Compound	Case	Theory	Remark	Surface excess energy per unit area relative to the parent crystal and gaseous NH$_3$ at 0 K, averaged over both sides [J m⁻²]	Formation energy relative to monoclinic P21/c bulk and gas-phase NH$_3$ at 0 K [meV per cation]
free-standing (101) slab of polar orthorhombic (Pca21) Hf$_{0.5}$Zr$_{0.5}$O$_2$ with 8 cation layers	3 NH$_3$ adsorbed for every 37 Å² of each face, alternately stacked Hf and Zr planes, polar direction parallel to c	one-shot HSE06 on r²SCAN+rVV10 orbitals and geometries	not checked against measurements; includes the effect of the field from its faces' net charge; it may have no barrier to the lower form; only metastable	0.651	253.1